Relaxed structures from a DFT study of these cases:
- an O vacancy with added H near the interface of amorphous ZrO2 on amorphous Al2O3
- an O vacancy near the interface of amorphous ZrO2 on amorphous Al2O3

They can include metastable forms and reference structures, such as a clean host or a free molecule. Learned potentials proposed many of the starting structures, and made any amorphous part.

A periodic cell (Al52HO157Zr40, charge +2, net moment 1 μB), relaxed in HSE06:
250
Lattice="11 0 0 0 11 0 0 0 23.5601" pbc="T T T"
O 6.529 2.67 0.008
Al 3.236 7.123 0.096
O 0.703 4.48 0.194
Zr 0.013 6.5 0.3
Zr 4.583 2.221 0.427
O 7.105 7.293 0.42
Zr 1.074 9.453 0.401
O 9.61 3.064 0.546
O 3.721 5.397 0.536
O 2.293 0.11 0.61
Zr 8.127 1.778 0.865
O 8.821 10.889 0.975
O 10.049 8.236 1.146
Zr 8.009 8.932 1.083
Zr 4.479 9.97 1.06
O 1.668 7.536 1.267
O 4.372 7.757 1.414
O 7.382 5.019 1.543
O 0.867 1.917 1.694
O 6.345 9.922 1.757
Zr 5.302 5.763 1.898
O 4.348 1.034 1.985
O 4.964 3.641 2.014
O 10.157 5.748 2.11
Zr 0.016 3.759 2.208
O 0.741 9.824 2.4
O 6.99 1.522 2.577
O 3.32 9.828 2.71
Zr 2.099 0.571 2.779
O 1.593 4.331 3.141
Zr 10.578 8.173 3.131
O 8.46 9.029 3.134
Zr 8.284 5.332 3.333
Zr 2.95 7.911 3.297
O 3.905 6.119 3.384
O 6.653 6.697 3.356
Zr 5.209 2.356 3.575
O 9.472 3.586 3.568
Zr 7.328 10.759 3.673
O 1.175 7.169 3.938
O 9.086 0.746 4.123
O 3.34 1.544 4.127
O 6.94 3.895 4.184
O 9.349 6.963 4.364
O 1.004 0.744 4.47
O 5.969 9.477 4.479
O 4.442 3.849 4.73
Zr 2.721 4.918 4.653
Zr 7.437 7.905 4.877
Zr 8.354 2.495 4.981
O 10.802 8.996 5.034
O 6.532 1.347 5.065
O 3.429 8.354 5.196
Zr 10.389 10.902 5.501
O 8.342 9.798 5.583
O 1.844 3.364 5.688
O 7.508 5.967 5.701
Zr 2.373 1.385 5.981
Zr 5.867 4.697 6.015
Zr 10.95 7.14 6.047
O 1.651 5.908 6.145
Zr 4.765 9.421 6.208
O 9.992 1.925 6.258
O 10.256 5.18 6.3
O 4.166 0.394 6.351
O 4.193 5.857 6.469
O 7.753 3.479 6.662
O 6.531 8.313 6.67
O 1.298 10.875 6.764
O 4.933 3.234 7.242
Zr 0.786 4.131 7.244
O 1.131 8.078 7.436
Zr 8.533 5.251 7.497
O 9.916 10.471 7.539
Zr 5.721 1.394 7.602
O 9.404 7.317 7.599
Zr 7.817 9.728 7.554
O 7.757 0.825 7.709
Zr 2.917 6.884 7.654
O 1.6 2.313 7.943
O 6.474 5.266 7.984
O 3.782 8.712 7.999
O 5.832 10.319 7.976
Zr 9.556 1.614 8.249
O 10.062 3.719 8.408
Zr 0.75 9.885 8.413
O 1.596 5.47 8.548
O 4.02 0.999 8.947
Zr 5.159 4.233 9.082
O 6.17 2.415 9.328
O 8.425 9.277 9.446
O 10.987 0.711 9.513
O 8.668 5.576 9.519
O 4.136 6.071 9.497
Zr 4.331 10.043 9.576
O 3.261 3.65 9.745
Zr 2.284 1.808 9.806
Zr 9.527 7.433 9.846
O 2.195 10.433 9.786
O 0.1 8.721 10.016
O 8.969 2.197 10.099
O 5.787 8.521 10.227
O 2.333 7.4 10.379
Zr 2.2 5.324 10.492
Zr 9.649 4.069 10.591
O 0.894 3.704 10.662
O 5.85 10.977 10.742
O 5.617 4.052 11.122
O 10.705 6.06 11.068
Zr 7.339 9.633 11.121
Zr 4.473 7.313 11.16
Zr 5.633 1.909 11.254
Zr 10.212 0.86 11.435
O 3.67 9.194 11.445
O 3.695 1.705 11.521
O 8.498 7.793 11.484
Zr 1.565 8.972 11.513
O 1.298 1.434 11.778
O 8.288 0.38 11.95
O 8.286 4.513 12.131
O 10.158 2.742 12.213
O 3.283 5.856 12.242
O 6.203 6.606 12.213
Al 6.564 4.878 12.274
O 10.927 10.077 12.332
Al 0.86 3.152 12.386
Al 10.849 6.295 12.838
Al 2.763 1.25 12.974
Al 7.68 7.336 13.038
O 1.189 7.49 12.999
O 6.471 2.086 13.052
O 7.234 9.103 13.072
O 0.68 4.762 13.216
O 2.124 10.493 13.373
Al 8.167 1.434 13.495
O 2.061 2.792 13.714
O 9.207 6.342 13.697
O 4.255 0.641 13.848
Al 2.778 6.644 13.796
O 9.989 0.844 13.884
O 3.759 8.169 13.89
O 6.676 4.721 14.031
Al 0.386 10.697 14
Al 8.452 4.59 14.098
Al 3.669 9.954 14.196
O 8.731 2.877 14.46
O 7.243 0.496 14.714
Al 5.638 1.397 14.664
Al 7.168 9.753 14.679
Al 1.5 4.137 14.819
O 4.382 5.971 14.799
O 6.92 7.347 14.822
Al 5.089 7.62 15.039
O 5.459 9.552 15.065
Al 10.245 2.137 15.179
O 1.87 5.928 15.178
O 1.004 1.095 15.336
Al 5.445 4.704 15.269
O 5.198 2.976 15.453
O 10.889 3.802 15.572
O 8.511 9.205 15.702
O 0.226 10.161 15.77
O 3.144 10.156 15.879
O 8.456 5.155 15.975
Al 8.245 7.361 16.035
O 2.447 3.847 16.386
O 5.274 0.785 16.563
O 9.658 1.231 16.578
Al 10.211 5.142 16.645
O 9.899 7.029 16.596
Al 9.466 10.407 16.637
O 4.611 7.943 16.709
Al 4.735 10.055 16.674
Al 1.794 10.938 16.652
Al 2.278 5.572 16.885
O 5.86 5.004 17.036
Al 5.405 2.428 17.141
Al 7.581 4.606 17.44
O 7.153 2.823 17.482
O 0.667 5.595 17.605
O 7.399 7.38 17.616
O 2.449 1.24 17.719
Al 8.425 1.635 17.732
H 1.103 7.776 17.817
O 7.961 10.959 17.782
Al 2.519 2.952 17.879
Al 5.713 7.887 18.014
Al 10.429 7.856 18.026
O 9.663 4.3 18.149
O 10.151 9.62 18.084
O 5.519 9.649 18.237
O 3.288 5.695 18.272
O 2.211 9.984 18.255
O 4.296 3.153 18.392
Al 4.906 5.157 18.587
Al 1.872 8.518 19.041
Al 6.962 10.272 19.01
O 1.234 3.418 19.05
O 7.654 5.135 19.147
Al 0.22 4.858 19.203
O 9.022 2.038 19.303
O 5.58 6.756 19.328
Al 2.551 0.377 19.395
Al 7.788 6.959 19.42
O 9.644 7.12 19.482
Al 8.801 3.823 19.742
Al 10.582 10.389 19.667
O 0.772 0.647 19.806
O 7.539 8.818 19.765
O 0.481 8.914 20.066
O 0.961 6.201 20.205
O 2.959 7.88 20.188
O 6.616 0.49 20.274
O 2.783 1.946 20.296
O 5.197 4.541 20.283
Al 1.022 2.296 20.44
Al 3.94 3.248 20.513
O 3.692 10.533 20.582
Al 8.2 1.316 20.74
O 10.278 4.17 20.706
O 9.328 10.837 20.749
Al 10.845 7.448 20.801
O 7.772 3.112 21.007
Al 2.617 6.245 20.981
Al 5.694 6.067 21.169
O 7.303 6.891 21.225
O 2.866 4.459 21.323
Al 5.168 0.252 21.392
Al 3.915 8.805 21.39
Al 7.181 8.635 21.493
O 5.013 2.292 21.576
O 5.592 9.353 21.684
Al 6.385 3.39 21.944
O 4.285 6.919 21.887
O 0.462 2.416 22.123
O 10.953 7.964 22.447
O 8.326 1.169 22.488
Al 10.326 3.833 22.59
O 6.317 5.032 22.551
O 8.329 9.28 22.609
Al 9.346 10.741 22.623
O 1.913 6.312 22.653
O 9.396 5.463 22.915
O 3.066 8.903 23.031
O 0.072 10.945 23.032
Al 2.449 4.522 23.122
O 4.928 0.335 23.155
O 2.728 2.75 23.442
Al 1.229 1.487 23.523
Al 7.703 5.731 23.452

A periodic cell (Al52HO157Zr40, charge +2, net moment 1 μB), relaxed in HSE06:
250
Lattice="11 0 0 0 11 0 0 0 23.5601" pbc="T T T"
Al 3.288 7.124 0.093
O 0.74 4.475 0.193
Zr 0.044 6.504 0.289
Zr 4.627 2.207 0.411
O 7.165 7.316 0.414
Zr 1.118 9.448 0.39
O 9.643 3.073 0.548
O 3.738 5.39 0.549
O 2.332 0.113 0.605
Zr 8.156 1.78 0.815
O 8.854 10.904 0.95
O 10.088 8.239 1.135
Zr 8.061 8.96 1.057
Zr 4.513 9.972 1.072
O 1.715 7.542 1.268
O 4.411 7.748 1.428
O 7.406 5.026 1.527
O 0.906 1.921 1.667
O 6.383 9.921 1.759
Zr 5.322 5.75 1.899
O 4.374 1.03 1.98
O 5.003 3.626 1.994
O 10.19 5.749 2.109
Zr 0.044 3.756 2.203
O 0.761 9.831 2.392
O 7.016 1.524 2.538
O 3.34 9.822 2.713
Zr 2.116 0.568 2.767
Zr 10.592 8.188 3.126
O 8.491 9.033 3.123
O 1.616 4.316 3.159
Zr 8.314 5.333 3.302
Zr 2.967 7.901 3.286
O 3.92 6.105 3.388
O 6.674 6.688 3.358
Zr 5.235 2.341 3.56
O 9.499 3.591 3.567
Zr 7.349 10.763 3.652
O 1.182 7.18 3.936
O 9.104 0.755 4.123
O 3.363 1.522 4.129
O 6.965 3.905 4.174
O 9.356 6.963 4.365
O 1.018 0.744 4.467
O 5.984 9.485 4.475
O 4.464 3.827 4.729
Zr 2.747 4.908 4.666
Zr 7.444 7.905 4.87
O 6.55 1.348 5.027
Zr 8.369 2.505 4.972
O 10.811 9.004 5.035
O 3.445 8.345 5.196
Zr 10.4 10.909 5.498
O 8.355 9.803 5.579
O 1.864 3.35 5.709
O 7.487 5.985 5.736
Zr 2.389 1.375 5.974
Zr 5.874 4.68 6.019
Zr 10.952 7.135 6.031
O 1.642 5.898 6.137
Zr 4.772 9.417 6.206
O 10.006 1.938 6.269
O 10.247 5.181 6.305
O 4.174 0.394 6.379
O 4.186 5.838 6.454
O 7.734 3.482 6.652
O 6.533 8.326 6.667
O 1.307 10.875 6.772
Zr 0.77 4.11 7.237
O 4.905 3.214 7.261
O 1.129 8.068 7.432
Zr 8.52 5.254 7.494
Zr 7.818 9.739 7.545
O 9.922 10.48 7.542
Zr 5.721 1.384 7.636
Zr 2.912 6.873 7.641
O 9.394 7.327 7.597
O 7.76 0.835 7.708
O 1.594 2.306 7.984
O 6.454 5.23 8.007
O 3.789 8.695 8.002
O 5.831 10.318 7.995
Zr 9.57 1.611 8.262
O 10.037 3.721 8.407
Zr 0.737 9.876 8.413
O 1.634 5.416 8.531
O 4.012 0.996 9.014
Zr 5.144 4.193 9.092
O 6.155 2.394 9.354
O 8.421 9.312 9.443
O 10.991 0.716 9.545
O 8.632 5.586 9.51
O 4.12 6.021 9.483
Zr 4.324 10.022 9.591
Zr 2.246 1.765 9.836
Zr 9.496 7.447 9.823
O 2.185 10.408 9.807
O 3.261 3.572 9.883
O 0.086 8.708 9.998
O 8.971 2.197 10.112
O 5.788 8.51 10.216
O 2.32 7.383 10.341
Zr 2.18 5.316 10.486
O 0.834 3.744 10.638
Zr 9.605 4.086 10.589
O 5.825 10.96 10.744
O 10.649 6.089 11.041
Zr 4.468 7.281 11.114
Zr 7.329 9.649 11.114
O 5.58 4.011 11.161
Zr 5.528 1.876 11.282
Zr 10.156 0.91 11.48
O 8.449 7.807 11.46
Zr 1.553 8.984 11.499
O 3.672 9.131 11.464
O 3.67 1.465 11.689
O 1.238 1.488 11.826
O 8.203 0.428 11.957
O 8.225 4.495 12.12
O 10.143 2.801 12.248
O 3.267 5.88 12.241
O 6.161 6.602 12.226
Al 6.513 4.876 12.291
O 10.925 10.117 12.275
Al 0.836 3.246 12.365
Al 10.767 6.339 12.803
Al 7.641 7.349 13.018
O 1.135 7.503 12.983
Al 2.571 1.29 13.086
O 7.22 9.118 13.075
O 6.251 1.913 13.152
O 0.617 4.845 13.2
O 2.13 10.375 13.348
Al 8.056 1.379 13.553
O 2.143 3.011 13.589
O 9.127 6.355 13.637
Al 2.66 6.626 13.755
O 9.881 0.803 13.855
O 6.636 4.686 14.04
O 3.66 8.091 14.028
Al 0.301 10.636 14.012
Al 8.421 4.586 14.084
Al 3.542 9.841 14.317
O 3.784 0.88 14.441
O 8.664 2.86 14.436
Al 7.054 9.705 14.693
O 7.187 0.46 14.824
Al 5.546 1.356 14.804
Al 1.473 4.16 14.8
O 6.853 7.38 14.822
O 4.355 5.88 14.906
O 1.066 1.116 14.986
O 5.301 9.691 14.967
Al 10.252 2.137 15.069
Al 5.038 7.501 15.064
O 1.848 5.915 15.18
Al 5.474 4.657 15.343
O 10.83 9.68 15.43
O 10.852 3.823 15.513
O 5.239 2.945 15.584
Al 2.541 0.827 15.925
O 8.444 5.23 15.938
O 8.264 9.194 15.858
Al 8.225 7.321 16.046
O 3.05 10.11 16.061
O 9.989 7.093 16.312
O 2.396 3.774 16.415
O 9.71 1.253 16.501
Al 10.233 5.229 16.578
Al 9.328 10.468 16.564
O 5.215 0.758 16.69
O 4.762 8.025 16.723
Al 10.985 8.475 16.71
Al 4.789 9.971 16.741
Al 2.288 5.525 16.875
O 5.921 5.01 17.076
Al 5.492 2.42 17.263
O 7.232 2.839 17.534
Al 7.665 4.662 17.49
H 2.456 9.829 17.471
O 2.557 1.27 17.624
O 0.673 5.705 17.553
Al 8.578 1.727 17.743
O 7.487 7.231 17.675
O 8.061 0.056 17.843
O 10.307 9.701 17.862
Al 2.514 2.996 18.026
O 9.582 4.401 18.072
Al 5.845 7.855 18.078
O 3.331 5.678 18.227
O 5.674 9.626 18.267
O 4.351 3.201 18.437
O 2.446 9.756 18.453
Al 4.953 5.15 18.616
O 1.115 3.565 19.004
Al 7.101 10.268 19.047
Al 1.8 8.195 19.099
Al 0.117 5.124 19.196
O 7.609 5.101 19.228
O 9.187 2.111 19.319
Al 2.564 0.372 19.371
O 5.522 6.749 19.368
Al 7.992 6.89 19.483
Al 10.62 10.368 19.505
O 0.799 0.661 19.693
O 9.728 6.683 19.734
O 7.704 8.78 19.744
Al 8.832 3.873 19.774
O 0.463 8.918 20.003
O 2.721 2.07 20.073
O 1.16 6.411 20.061
O 3.045 7.924 20.249
O 6.704 0.501 20.278
Al 0.9 2.367 20.332
O 5.24 4.524 20.347
Al 3.939 3.265 20.506
O 3.713 10.648 20.625
O 9.391 10.833 20.648
Al 8.29 1.34 20.706
O 10.335 4.192 20.72
Al 10.854 7.483 20.782
O 7.782 3.094 20.974
Al 2.72 6.294 21.029
Al 5.729 6.09 21.178
O 7.323 6.904 21.245
O 2.891 4.488 21.317
Al 5.235 0.297 21.381
Al 3.952 8.892 21.393
O 4.997 2.26 21.53
Al 7.239 8.642 21.462
O 5.651 9.38 21.599
Al 6.366 3.421 21.859
O 4.334 6.919 21.951
O 0.493 2.411 22.082
O 8.474 1.197 22.442
O 0.029 7.984 22.442
Al 9.431 10.736 22.537
Al 10.368 3.833 22.591
O 6.354 5.035 22.555
O 8.384 9.301 22.573
O 1.938 6.313 22.655
O 9.437 5.469 22.929
O 3.128 8.923 23.046
O 0.134 10.939 22.999
Al 2.479 4.52 23.117
O 5.002 0.319 23.157
O 2.773 2.74 23.405
Al 7.735 5.748 23.433
Al 1.269 1.486 23.487
O 6.553 2.643 23.48

A periodic cell (Al52HO157Zr40, charge +1), relaxed in HSE06:
250
Lattice="11 0 0 0 11 0 0 0 23.5601" pbc="T T T"
Al 3.352 7.102 0.118
O 0.771 4.447 0.162
Zr 0.089 6.483 0.307
Zr 4.679 2.203 0.378
Zr 1.175 9.447 0.354
O 9.657 3.038 0.506
O 7.099 7.202 0.48
O 2.379 0.103 0.564
O 3.819 5.37 0.556
Zr 8.156 1.747 0.757
O 8.834 10.848 0.938
Zr 8.02 8.881 1.06
Zr 4.522 9.975 1.06
O 10.02 8.134 1.159
O 1.708 7.555 1.307
O 7.462 4.965 1.543
O 4.429 7.748 1.455
O 0.935 1.906 1.636
O 6.376 9.883 1.772
Zr 5.404 5.765 1.894
O 4.367 1.036 1.969
O 5.056 3.618 1.976
O 10.222 5.665 2.082
Zr 0.056 3.723 2.193
O 0.741 9.872 2.343
O 7.009 1.507 2.477
O 3.329 9.819 2.709
Zr 2.134 0.579 2.75
O 1.636 4.309 3.134
Zr 10.621 8.269 3.112
O 8.501 9.057 3.129
Zr 8.369 5.338 3.31
O 6.727 6.704 3.341
Zr 3 7.897 3.3
O 3.954 6.107 3.39
Zr 5.241 2.341 3.533
O 9.53 3.584 3.584
Zr 7.362 10.779 3.622
O 1.191 7.23 3.939
O 9.111 0.777 4.11
O 3.365 1.534 4.123
O 6.992 3.924 4.168
O 9.396 6.986 4.34
O 1.018 0.762 4.446
O 5.996 9.506 4.473
Zr 2.764 4.901 4.645
O 4.482 3.831 4.711
Zr 7.474 7.937 4.871
O 6.565 1.363 4.982
Zr 8.373 2.521 4.976
O 10.813 9.047 5.034
O 3.47 8.338 5.228
Zr 10.392 10.942 5.506
O 8.366 9.831 5.594
O 1.858 3.375 5.702
O 7.516 6.015 5.711
Zr 2.375 1.404 5.967
Zr 5.903 4.694 5.993
Zr 10.966 7.158 6.007
O 1.659 5.923 6.104
Zr 4.79 9.456 6.209
O 9.995 1.96 6.276
O 10.262 5.211 6.302
O 4.158 0.432 6.401
O 4.197 5.836 6.459
O 7.747 3.522 6.648
O 6.543 8.359 6.667
O 1.275 10.92 6.762
O 4.925 3.255 7.239
Zr 0.789 4.151 7.253
O 1.14 8.117 7.394
Zr 8.534 5.308 7.495
Zr 2.924 6.925 7.586
O 9.397 7.354 7.6
Zr 7.81 9.779 7.566
O 9.901 10.521 7.569
O 7.744 0.882 7.729
Zr 5.697 1.429 7.675
O 1.587 2.351 7.984
O 6.462 5.297 7.965
O 3.786 8.738 7.992
O 5.822 10.35 7.998
Zr 9.56 1.668 8.275
O 10.04 3.78 8.422
Zr 0.716 9.902 8.402
O 1.616 5.512 8.517
O 4.04 1.059 9.082
Zr 5.132 4.301 9.059
O 6.159 2.494 9.338
O 8.579 5.638 9.516
O 4.108 6.111 9.515
O 8.339 9.313 9.472
O 10.986 0.789 9.551
Zr 4.312 10.05 9.602
O 3.255 3.644 9.783
O 2.158 10.462 9.784
Zr 2.201 1.83 9.897
Zr 9.423 7.501 9.87
O 0.038 8.736 9.959
O 8.957 2.255 10.128
O 5.736 8.546 10.259
O 2.286 7.447 10.419
Zr 2.211 5.363 10.465
Zr 9.575 4.16 10.619
O 0.863 3.808 10.672
O 5.793 0.015 10.767
O 5.516 4.096 11.119
O 10.531 6.124 11.085
Zr 5.408 1.947 11.181
Zr 4.41 7.362 11.212
Zr 7.28 9.693 11.196
Zr 10.129 1.003 11.48
Zr 1.512 9.094 11.485
O 3.641 9.228 11.464
O 3.535 1.649 11.639
O 8.413 7.883 11.562
O 1.174 1.546 11.888
O 8.199 0.412 11.951
O 8.183 4.539 12.133
O 10.846 10.169 12.214
O 10.134 2.912 12.272
Al 6.465 4.883 12.289
O 3.158 5.933 12.278
O 6.103 6.609 12.267
Al 0.839 3.349 12.42
Al 10.63 6.401 12.841
O 6.339 2.063 12.975
O 0.948 7.629 12.966
Al 7.529 7.397 13.09
O 6.996 9.148 13.149
Al 2.521 1.354 13.206
O 0.582 4.971 13.266
O 2.054 10.341 13.294
Al 8.041 1.363 13.545
O 2.2 3.168 13.571
O 9.014 6.384 13.71
Al 2.391 6.79 13.66
O 9.819 0.819 13.818
Al 0.279 10.691 13.919
O 4.059 0.653 14.004
O 6.559 4.623 14.03
O 3.649 8.062 13.954
Al 8.349 4.574 14.109
Al 3.545 9.901 14.291
Al 5.529 1.452 14.462
O 8.641 2.846 14.461
O 6.995 0.462 14.737
O 1.103 1.243 14.735
Al 1.519 4.298 14.847
Al 6.914 9.693 14.838
O 6.763 7.35 14.873
Al 10.259 2.14 15.046
O 4.388 5.749 15.136
Al 4.941 7.531 15.14
O 1.897 6.087 15.209
O 5.203 9.453 15.328
Al 5.519 4.491 15.408
O 10.908 3.815 15.537
O 5.263 2.756 15.619
O 0.126 10.131 15.632
O 8.365 9.187 15.736
O 8.317 5.108 15.948
O 2.88 10.172 15.892
Al 8.179 7.322 16.032
Al 1.527 0.25 16.205
O 2.564 3.978 16.306
O 9.849 6.956 16.442
O 9.847 1.19 16.498
Al 3.137 5.79 16.52
Al 9.533 10.303 16.61
Al 10.08 5 16.665
O 4.307 7.476 16.836
Al 4.265 10.09 17.063
O 5.867 4.799 17.171
O 4.958 0.655 17.334
Al 5.416 2.266 17.368
O 2.12 1.299 17.525
Al 7.608 4.403 17.49
O 7.345 7.252 17.609
Al 8.727 1.766 17.737
O 7.121 2.631 17.694
O 8.156 0.017 17.797
Al 2.454 3.02 17.769
O 9.325 3.694 17.773
H 1.358 7.727 17.759
O 0.131 5.672 17.941
Al 10.611 7.522 17.919
Al 5.643 7.655 17.994
O 10.282 9.397 17.991
O 5.568 9.379 18.125
O 3.242 5.51 18.272
O 2.88 9.904 18.343
O 4.207 3.109 18.497
Al 4.864 4.99 18.682
Al 6.957 10.238 18.811
O 1.207 3.4 19.024
Al 2.114 8.504 18.98
O 7.927 5.156 19.112
Al 2.641 0.331 19.383
O 9.358 1.895 19.406
O 5.517 6.583 19.36
Al 7.955 6.98 19.387
Al 0.486 4.925 19.452
Al 10.619 10.237 19.545
O 9.759 7.245 19.56
O 0.836 0.488 19.681
Al 8.91 3.709 19.671
O 7.592 8.824 19.656
O 0.747 8.943 20.022
O 6.694 0.379 20.212
O 3.124 7.844 20.207
O 2.719 1.885 20.275
Al 0.93 2.143 20.308
O 5.319 4.39 20.36
O 1.111 6.265 20.364
Al 3.912 3.147 20.488
Al 8.296 1.173 20.657
O 10.318 4.216 20.66
O 3.749 10.552 20.701
O 9.438 10.653 20.739
O 7.779 2.979 20.828
Al 10.996 7.571 20.803
Al 2.776 6.274 21.066
Al 5.796 6.049 21.152
O 7.363 6.925 21.162
O 2.95 4.46 21.314
Al 5.274 0.233 21.387
Al 7.27 8.677 21.373
Al 4.006 8.833 21.401
O 5.023 2.182 21.518
Al 6.39 3.379 21.74
O 5.682 9.334 21.693
O 4.393 6.878 21.95
O 0.486 2.385 22.038
O 8.435 1.107 22.409
O 6.471 4.991 22.48
O 0.103 8.032 22.48
Al 10.397 3.816 22.565
O 8.376 9.205 22.607
Al 9.426 10.659 22.59
O 2.019 6.3 22.724
O 9.483 5.464 22.912
O 0.139 10.938 23.034
Al 2.533 4.503 23.125
O 3.166 8.879 23.056
O 5.08 0.309 23.183
O 2.806 2.727 23.399
O 6.591 2.655 23.419
Al 1.295 1.475 23.456
Al 7.781 5.682 23.451
